Calculated properties

Boltzmann equation in r²SCAN+U, with Cr's mass set to 238 predicts that CrUO4 (Pbcn) (temperature: 300, mass of: Cr, mass: 238.0) (remark: without scattering by spins) has a lattice thermal conductivity along the b axis at 300 K (BTE, r2SCAN+U) with the atomic mass of one element modified of 9.47 W m-1 K-1 and a lattice thermal conductivity along the c axis at 300 K (BTE, r2SCAN+U, one element's mass altered) of 13.44 W m-1 K-1.
Boltzmann equation in r²SCAN+U, with P's mass set to 74.9 gives Cu5O2(PO4)2 (P-1) (temperature: 300, mass of: P, mass: 74.9) (remark: without scattering by spins) a lattice thermal conductivity along the b axis at 300 K (BTE, r2SCAN+U) with the atomic mass of one element modified of 1.80 W m-1 K-1 and a lattice thermal conductivity along the c axis at 300 K (BTE, r2SCAN+U, one element's mass altered) of 1.63 W m-1 K-1.
Boltzmann equation in r²SCAN+U, with Nd's mass set to 40 predicts that NdFe₃(BO₃)₄ (R32) (temperature: 300, mass of: Nd, mass: 40.0) (remark: without scattering by spins) has a lattice thermal conductivity along the b axis at 300 K (BTE, r2SCAN+U) with the atomic mass of one element modified of 4.07 W m-1 K-1 and a lattice thermal conductivity along the c axis at 300 K (BTE, r2SCAN+U, one element's mass altered) of 4.65 W m-1 K-1.
Boltzmann equation in r²SCAN+U, with Pt's mass set to 58.7 predicts that Pt4V2O9 (C2/c) (temperature: 300, grain: 20, mass of: Pt, mass: 58.7) (remark: without scattering by spins) has a lattice thermal conductivity along the b axis at 300 K (BTE, r2SCAN+U) with the atomic mass of one element modified of 5.40 W m-1 K-1, a lattice thermal conductivity along the c axis at 300 K (BTE, r2SCAN+U, one element's mass altered) of 7.24 W m-1 K-1 and a mean LTC at 300 K and 20 nm grain size from BTE calculations in r2SCAN with a Hubbard U correction after changing one element's atomic mass of 2.70 W m-1 K-1.
Boltzmann equation in r²SCAN+U, with Bi's mass set to 58.7 gives Bi₂NiO₆ (P4₂/mnm) (temperature: 300, mass of: Bi, mass: 58.7) (remark: without scattering by spins) a lattice thermal conductivity along the b axis at 300 K (BTE, r2SCAN+U) with the atomic mass of one element modified of 12.58 W m-1 K-1 and a lattice thermal conductivity along the c axis at 300 K (BTE, r2SCAN+U, one element's mass altered) of 15.63 W m-1 K-1.
Boltzmann equation in r²SCAN+U, with Mo's mass set to 27 predicts that MgMo₂O₄ (Fd3̄m) (temperature: 300, grain: 50, mass of: Mo, mass: 27.0) (remark: without scattering by spins) has a lattice thermal conductivity along the b axis at 300 K (BTE, r2SCAN+U) with the atomic mass of one element modified of 40.00 W m-1 K-1, a lattice thermal conductivity along the c axis at 300 K (BTE, r2SCAN+U, one element's mass altered) of 40.00 W m-1 K-1 and a mean LTC at 300 K and 50 nm grain size from BTE calculations in r2SCAN with a Hubbard U correction after changing one element's atomic mass of 16.19 W m-1 K-1.
Boltzmann equation in r²SCAN+U, with O's mass set to 64 predicts that K₂NiO₂ (I4/mmm) (temperature: 300, mass of: O, mass: 64.0) (remark: without scattering by spins) has a lattice thermal conductivity along the b axis at 300 K (BTE, r2SCAN+U) with the atomic mass of one element modified of 2.46 W m-1 K-1 and a lattice thermal conductivity along the c axis at 300 K (BTE, r2SCAN+U, one element's mass altered) of 2.64 W m-1 K-1.
Boltzmann equation in r²SCAN+U, with Te's mass set to 72.6 gives NiTeO₃ (Pnma) (temperature: 300, grain: 20, mass of: Te, mass: 72.6) (remark: without scattering by spins) a lattice thermal conductivity along the b axis at 300 K (BTE, r2SCAN+U) with the atomic mass of one element modified of 5.23 W m-1 K-1, a lattice thermal conductivity along the c axis at 300 K (BTE, r2SCAN+U, one element's mass altered) of 4.70 W m-1 K-1 and a mean LTC at 300 K and 20 nm grain size from BTE calculations in r2SCAN with a Hubbard U correction after changing one element's atomic mass of 2.69 W m-1 K-1.